Computed values

triclinic Mo1 O3 [P1, No. 1], neutral Mo monovacancy (V_Mo) (site 3 of 4), cell size N_atoms = 32 | SCAN+rVV10 | net magnetic moment of the simulation cell (spin only): 4 Bohr magnetons | maximum atom-resolved spin moment: 1.212 Bohr magnetons
rhombohedral Cl1 Sb1 Se1 [R-3m, No. 166], isolated sheet, 1 ML | HSE06+D3 | computed smallest valence-to-conduction band gap at the same k-point: 2.331 eV | reciprocal of the direction-averaged inverse hole effective mass: 0.899 mₑ
tetragonal Fe4 Sn6 Y1 [I-42m, No. 121], (001) facet, 9.4 Å slab | PBEsol+DMFT | computed bandgap energy: 0.00 eV
cubic Cu4 Mg1 Y1 [F-43m, No. 216], neutral Y monovacancy (V_Y), cell size N_atoms = 24 | r2SCAN+SOC | density of states within about 0.4 eV of the Fermi energy: 0.490 states/eV per atom
cubic Al1 Co1 Cu1 Ru1 [F-43m, No. 216], (110) facet, 8.2 Å slab | HISS | computed bandgap energy: 0.00 eV
tetragonal Ni6 Ti1 Zn1 [P4/mmm, No. 123], Cu at the Ni position (Cu_Ni) (site 2 of 2), 1-in-24 replacement | DFT (r2SCAN) | density of states within about 0.4 eV of the Fermi energy: 0.634 states/eV per atom | near-E_F spin polarization: -45.67 % | maximum atom-resolved spin moment: 0.303 Bohr magnetons
trigonal Cu2 Ni7 [P-31m, No. 162], (11-20) facet, 8.5 Å slab | DFT (PBEsol) | vacuum work function: 4.89 eV
Ta5W4Pt [P4/mmm], (110) surface, 9.1 Å film | hybrid DFT (HSE06) | computed bandgap energy: 0.00 eV
Ag5Cu3 [I4mm], (100) surface, 9.9 Å film | r2SCAN+SOC | density of states within about 0.2 eV of the Fermi energy: 0.285 states/eV per atom
tetragonal Al1 Cr2 Mn3 [P4/mmm, No. 123], (110) facet, 7.9 Å slab | DFT (PBEsol) (remark: doubtful) | vacuum work function: 4.99 eV
tetragonal Co1 P1 Ta4 [I422, No. 97], neutral Co-on-P antisite defect (Co_P), 24-atom cell, chemical potentials of the pure elements | DFT (PBEsol) | E_form: 2.24 eV
D03 Fe3Ga, Cu at the Fe position (Cu_Fe) (next to 8 Fe), 1-in-24 replacement | PBEsol+DMFT | largest screened d-shell local moment in the paramagnetic phase: 2.278 Bohr magnetons | maximum equal-time d-shell moment: 2.577 Bohr magnetons
Al4AsPSb2 [P2/m] | DFT (r2SCAN) | cell volume per atom: 20.1 Å^3/atom
orthorhombic B1 Ga3 P4 [Amm2, No. 38] | PET-MAD-S 1.6 (machine-learned potential) | G_Hill: 48.95 GPa | modulus of elasticity (Hill average): 124.1 GPa | largest normal-mode wavenumber at the simulation cell's Brillouin-zone center: 618.5 cm⁻¹ | excess enthalpy over a mechanical mixture of P42/mnm GaP and P42/mnm BP: 149.6 meV per atom | Voigt-Reuss-Hill Poisson ratio ν_VRH: 0.268 | empirically predicted hardness H_V: 7.392 GPa
tetragonal Be1 Cd2 Hg1 Te4 [I-42m, No. 121] | DFT (r2SCAN) | density ρ: 6.202 g/cc | mean nearest-neighbour (NN) spacing: 2.609 angstrom | lattice constant a: 6.332 angstrom | unit cell dimension c: 12.62 angstrom | mean separation ⟨d⟩ between cadmium and its 4 closest neighbors: 2.825 angstrom | mean separation ⟨d⟩ between mercury and its 4 closest neighbors: 2.869 angstrom
monoclinic Co1 Ge1 Sc2 Si1 [C2/m, No. 12] | DFT (LDA) (remark: doubtful: it includes the strain energy of another functional's geometry) | E_form: -0.93 eV per atom